{"formula": "La2Ti2O5S2", "sg": "I4/mmm", "xc": "r2SCAN", "mass per unit volume [g/cm^3]": 4.83, "energy above the convex hull of competing phases [meV/atom]": 6, "cohesive energy per atom [eV atom⁻¹]": 6.58}
{"formula": "BaHgZn4", "sg": "P6/mmm", "case": "no spin", "xc": "r2SCAN", "heat of formation [eV atom⁻¹]": -0.17}
{"formula": "Ba10Au5Al (100)", "sg": "Fmm2", "xc": "r2SCAN", "vacuum work function [eV]": 2.65}
{"formula": "ordered CdTe0.8S0.2 (11-26)", "sg": "R3m", "xc": "r2SCAN+rVV10", "specific surface energy [J m⁻²]": 0.50}
{"formula": "Ir4Ga3Al", "sg": "P4/mmm", "case": "(110) surface", "xc": "r2SCAN", "vacuum work function [eV]": 5.06}
{"formula": "CuAlTe2", "sg": "P-4m2", "case": "(001) surface", "xc": "r2SCAN", "specific surface energy [J m⁻²]": 0.33}
{"formula": "CsFe2GeAs", "sg": "I4mm", "xc": "r2SCAN", "elastic shear modulus [GPa]": 14, "Young's modulus [GPa]": 36}
{"formula": "CuPd3O4", "sg": "Pnnm", "xc": "r2SCAN+U", "calculated lowest direct bandgap [eV]": 0.30}
{"formula": "K3MoO4", "sg": "P21/c", "xc": "r2SCAN+U", "K0 [GPa]": 32}
{"formula": "Zn4SnP4", "sg": "P-4m2", "xc": "r2SCAN", "atomic volume [Å^3/atom]": 20.1}
{"formula": "SiO2", "sg": "Pm", "lab value": "SiO2 (amorphous, fused quartz): refractive index 1.46 (visible); SiO2 (quartz, P3121): size of the birefringence 0.009 (approximate value)", "xc": "r2SCAN, of the electrons alone, at long wavelengths", "birefringence": 0.002, "index of refraction": 1.461}
{"formula": "Bi2Te3·4H2O", "sg": "Cm", "xc": "HSE06 with spin-orbit coupling", "HSE06+SOC band gap indirectness (E_dir − Eg) [eV]": 0.19, "ΔE_valley (VBM, HSE06) [meV]": 0.000, "proportion of Rashba-type spin texture at the CB edge calculated with HSE06 [%]": 99}
{"formula": "Ca2B2O5", "sg": "P2_1/c", "xc": "HSE06", "calculated lowest direct bandgap [eV]": 6.39}
{"formula": "Sr3SnI2", "sg": "C2/c", "xc": "r2SCAN+rVV10", "elastic shear modulus [GPa]": 14, "Young's modulus [GPa]": 34}
{"formula": "Y7Cu2P3S5", "sg": "P3m1", "xc": "r2SCAN", "K0 [GPa]": 95}
{"formula": "P2S3 (001)", "sg": "P2/c", "xc": "r2SCAN+rVV10", "E_vac − E_VBM [eV]": 6.17}
{"formula": "NaBeB3O6", "sg": "Pna2_1", "xc": "r2SCAN", "maximum longitudinal piezoelectric constant e33 [C/m²]": 0.46, "maximum piezoelectric voltage constant g33 [mV m/N]": 393.6, "dh [pC/N]": 20.4, "largest squared coupling factor of the longitudinal thickness mode [%]": 10.7, "maximum thickness-shear electromechanical coupling coefficient k² [%]": 6.3, "maximum effective transverse piezoelectric coefficient e31,f [C/m²]": 0.68}
{"formula": "K4Cu3O2(BO3)", "sg": "Pnma", "xc": "r2SCAN+U", "heat of formation [eV atom⁻¹]": -1.53}
{"formula": "CsTi2SbO6 (0001)", "sg": "R3", "xc": "r2SCAN", "specific surface energy [J m⁻²]": 0.23}
{"formula": "HoNi2RuB2", "sg": "Cmmm", "xc": "PBEsol", "remark": "4f moments left out", "net magnetization [Bohr magnetons per atom]": 0.00}
{"formula": "HfVO3", "sg": "R3c", "xc": "HSE06", "heat of formation [eV atom⁻¹]": -3.14}
{"formula": "Ge2Te3", "sg": "R-3m", "xc": "r2SCAN+rVV10", "atomic volume [Å^3/atom]": 27.8}
{"formula": "HfO(SeO3)", "sg": "Pnma", "xc": "r2SCAN+D4", "elastic shear modulus [GPa]": 41, "Young's modulus [GPa]": 103}
{"formula": "Li4CuAl4Si3", "sg": "P-43m", "xc": "r2SCAN", "a* − b*": 28}